Computed values

transition-state theory on ωB97M-V//r2SCAN+rVV10 with a CCSD(T) cluster correction predicts that the reaction C2H4(g) → C2H4* (addition to dangling bonds; one C atom bonds to the bare site) at a bare C atom on otherwise H-passivated C(111) diamond surface (H* on an C next to the site, 0.88 nm² cell) (remark: r2SCAN+rVV10 missed its lab check on barriers; a barrierless path may exist) has a log10 of the rate in s⁻¹ per unoccupied site for gas-phase reactant at 1 Torr crossing the barrier at 700 °C of 1.2, a log10 of the rate in s⁻¹ per unoccupied site for gas-phase reactant at 1 Torr crossing the barrier at 900 °C of 1.5 and a log10 of the rate in s⁻¹ per unoccupied site for gas-phase reactant at 1 Torr crossing the barrier at 1100 °C of 1.7.
transition-state theory on HSE06-D3(BJ)//r2SCAN+rVV10 with a ωB97M-V cluster correction gives the etch step (*Si)SiHF2 + HCl(g) → *SiH + SiHClF2(g) (HCl breaking the last Si-Si back bond) on Si(111):H (1 H per top Si) (periodic slab with a lateral area of 1.15 nm²) (remark: r2SCAN+rVV10 missed its lab check on barriers) a log10 of the forward rate per vacant site (s⁻¹) from the gas at a reactant partial pressure of 1 Torr and 25 °C of -21.9, a log10 of the forward rate per vacant site (s⁻¹) from the gas at a reactant partial pressure of 1 Torr and 250 °C of -11.6, a log10 of the forward rate per vacant site (s⁻¹) from the gas at a reactant partial pressure of 1 Torr and 600 °C of -6.0, a log₁₀[k(25 °C)/s⁻¹] for reaction from the adsorbed complex of -15.7 and a log₁₀[k(250 °C)/s⁻¹] for reaction from the adsorbed complex of -4.2.
transition-state theory on r2SCAN+rVV10 gives the reaction PH3(g) + H* → PH2* + H2(g) (exchange with a surface group; the two bonds swap partners) at a surface Ge atom next to Ge on hydrogen-terminated Si(001)-2×1 surface (2.36 nm² slab cell) (remark: not checked against measurements) a log10 of the rate in s⁻¹ per unoccupied site for gas-phase reactant at 1 Torr crossing the barrier at 400 °C of -11.3, a log10 of the rate in s⁻¹ per unoccupied site for gas-phase reactant at 1 Torr crossing the barrier at 600 °C of -7.9, a log10 of the rate in s⁻¹ per unoccupied site for gas-phase reactant at 1 Torr crossing the barrier at 800 °C of -5.8 and a log10 of the rate in s⁻¹ per unoccupied site for gas-phase reactant at 1 Torr crossing the barrier at 1000 °C of -4.2.
transition-state theory on RPBE//r2SCAN+rVV10 predicts that the reaction BCl3 → BCl2* + Cl* (dissociative adsorption) on bare alpha-quartz SiO₂ (0001) with bridging-oxygen (siloxane) termination (periodic cell with a 1.44 nm² cross section) (remark: r2SCAN+rVV10 missed its lab check on barriers; may be largely strain) has a log10 of the gas-surface reaction rate per available site (s⁻¹) at a reactant partial pressure of 1 Torr and 100 °C of -57.7, a log10 of the gas-surface reaction rate per available site (s⁻¹) at a reactant partial pressure of 1 Torr and 200 °C of -45.3, a log10 of the gas-surface reaction rate per available site (s⁻¹) at a reactant partial pressure of 1 Torr and 300 °C of -37.2 and a log10 of the gas-surface reaction rate per available site (s⁻¹) at a reactant partial pressure of 1 Torr and 400 °C of -31.5.
transition-state theory on HSE06-D3(BJ)//r2SCAN+rVV10 gives the reaction N-Hf(NH2)2(NMe2)* + NH3 → N-Hf(NH2)3* + HNMe2 (co-reactant's ligand exchange; following N-H* + Hf(NMe2)4 → N-Hf(NMe2)3* + HNMe2 and then N-Hf(NMe2)3* + NH3 → N-Hf(NH2)(NMe2)2* + HNMe2 and then N-Hf(NH2)(NMe2)2* + NH3 → N-Hf(NH2)2(NMe2)* + HNMe2; the grafted Hf is bonded to one N, one NH and one NH2 of the surface) on β-Si₃N₄ (0001) surface with NH₂ and NH densities of 6.0 and 6.0 nm⁻², respectively (1.50 nm² slab cell) (remark: r2SCAN+rVV10 missed its lab check on barriers; the products lie above the transition state) a log10 of the rate in s⁻¹ per unoccupied site for gas-phase reactant at 1 Torr crossing the barrier at 100 °C of 0.7, a log10 of the rate in s⁻¹ per unoccupied site for gas-phase reactant at 1 Torr crossing the barrier at 200 °C of 1.0, a log10 of the rate in s⁻¹ per unoccupied site for gas-phase reactant at 1 Torr crossing the barrier at 300 °C of 1.2, a log10 of the rate in s⁻¹ per unoccupied site for gas-phase reactant at 1 Torr crossing the barrier at 400 °C of 1.3, a lg(k/s⁻¹), adsorbed state → TS, at 100 °C of 2.9 and a lg(k/s⁻¹), adsorbed state → TS, at 200 °C of 5.1.
transition-state theory on HSE06-D3(BJ)//r2SCAN+rVV10 with a CCSD(T) cluster correction gives the reaction SiCl4(g) + H* → SiCl3* + HCl(g) (exchange with a surface group; the two bonds swap partners) at a surface Ge atom on H-covered Ge(111) (1.25 nm² cell) (remark: not checked against measurements) a log10 of the rate in s⁻¹ per unoccupied site for gas-phase reactant at 1 Torr crossing the barrier at 300 °C of -17.3, a log10 of the rate in s⁻¹ per unoccupied site for gas-phase reactant at 1 Torr crossing the barrier at 400 °C of -14.3, a log10 of the rate in s⁻¹ per unoccupied site for gas-phase reactant at 1 Torr crossing the barrier at 500 °C of -12.0, a lg(k/s⁻¹), adsorbed state → TS, at 300 °C of -9.1, a lg(k/s⁻¹), adsorbed state → TS, at 400 °C of -5.8 and a lg(k/s⁻¹), adsorbed state → TS, at 500 °C of -3.3.